With r2SCAN meta-GGA, we obtain for trigonal ordered Mg0.125Cd0.875O (P3m1, #156) a mean phonon frequency (Mg) of 334 cm-1, a mean phonon frequency (Cd) of 120 cm-1 and a mean phonon frequency (O) of 398 cm-1. With HSE06 hybrid DFT, we obtain for NdCdGa (P-62m) a undoped carriers of each sign (300 K) of 2.7e+20 per cm³, a undoped carriers of each sign (600 K) of 3.1e+20 per cm³ and a undoped carriers of each sign (900 K) of 3.9e+20 per cm³. With HSE06 with spin–orbit coupling, we obtain for holes in half-Heusler MgCuSb (F-43m, #216) a Seebeck coefficient at 300 K (doping 1e+18 per cm³) of -1 μV/K, a Seebeck coefficient at 300 K (doping 1e+19 per cm³) of 0 μV/K, a Seebeck coefficient at 300 K (doping 1e+20 per cm³) of 1 μV/K and a Seebeck coefficient at 300 K (doping 1e+21 per cm³) of 10 μV/K. With HSE06 with spin–orbit coupling, we obtain for holes in Ag2ZnSiTe4 (I-42m) a Seebeck coefficient at 900 K (doping 1e+18 per cm³) of 457 μV/K, a Seebeck coefficient at 900 K (doping 1e+19 per cm³) of 414 μV/K, a Seebeck coefficient at 900 K (doping 1e+20 per cm³) of 244 μV/K and a Seebeck coefficient at 900 K (doping 1e+21 per cm³) of 114 μV/K.